Zr2Nb2Pd [I4/mmm] by DFT (r2SCAN) → C11 218 GPa, C12 111 GPa, C13 108 GPa, C33 209 GPa, C44 42.6 GPa, C66 43.1 GPa